Bi3O4Cl [P4/mmm] was studied in DFT-PBE, where its mass density equals 8.31 g cm⁻³ and its cohesive energy E$_{c}$ equals 3.92 eV/atom.